## 3C-SiC (F-43m), P on Si's site next to interstitial H, in its lowest form at each charge
hybrid DFT (HSE06) results
remark: the pair may not be bound; not checked against measurements
change in formation energy at a hydrostatic volume change of -1.5% (charge +2, Fermi level at the valence band top): -7 meV
change in formation energy at a hydrostatic volume change of +1.5% (charge +2, Fermi level at the valence band top): 3 meV
change in formation energy at -2% biaxial strain in the (001) plane in the most favourable orientation (charge +2, Fermi level at the valence band top): 121 meV
change in formation energy at +2% biaxial strain in the (001) plane in the most favourable orientation (charge +2, Fermi level at the valence band top): 269 meV
change in formation energy at -1% strain under uniaxial stress along [110] in the most favourable orientation (charge +2, Fermi level at the valence band top): 109 meV
change in formation energy at +1% strain under uniaxial stress along [110] in the most favourable orientation (charge +2, Fermi level at the valence band top): 53 meV

## Si-I, Ge_Si-V_Si associate, lowest-energy structure taken separately for each charge
hybrid DFT (HSE06) results
remark: the spin is unsure
change in formation energy at a hydrostatic volume change of -1.5% (charge -1, Fermi level at the valence band top): -186 meV
change in formation energy at a hydrostatic volume change of +1.5% (charge -1, Fermi level at the valence band top): 157 meV
change in formation energy at +2% biaxial strain in the (001) plane in the most favourable orientation (charge -1, Fermi level at the valence band top): -116 meV
change in formation energy at -1% strain under uniaxial stress along [110] in the most favourable orientation (charge -1, Fermi level at the valence band top): -303 meV
change in formation energy at +1% strain under uniaxial stress along [110] in the most favourable orientation (charge -1, Fermi level at the valence band top): -25 meV

## alpha-Al2O3 (R-3c), Ge on Al's site next to interstitial H, in its lowest form at each charge
hybrid DFT (HSE06) results
remark: not checked against measurements
change in formation energy at a hydrostatic volume change of -1.5% (charge 0): 154 meV
change in formation energy at a hydrostatic volume change of +1.5% (charge 0): -156 meV
change in formation energy at -2% biaxial strain in the (001) plane (charge 0): 620 meV
change in formation energy at +2% biaxial strain in the (001) plane (charge 0): -613 meV
change in formation energy at -1% strain under uniaxial stress along [100] (charge 0): 105 meV
change in formation energy at +1% strain under uniaxial stress along [100] (charge 0): -112 meV

## ferroelectric orthorhombic HfO₂, Al_Hf, lowest-energy structure taken separately for each charge
hybrid DFT (HSE06) results
remark: not checked against measurements
change in formation energy at a hydrostatic volume change of -1.5% (charge -1, Fermi level at the valence band top): -53 meV
change in formation energy at a hydrostatic volume change of +1.5% (charge -1, Fermi level at the valence band top): 37 meV
change in formation energy at +2% biaxial strain in the (001) plane (charge -1, Fermi level at the valence band top): -7 meV
change in formation energy at -1% strain under uniaxial stress along [100] (charge -1, Fermi level at the valence band top): -6 meV
change in formation energy at +1% strain under uniaxial stress along [100] (charge -1, Fermi level at the valence band top): -13 meV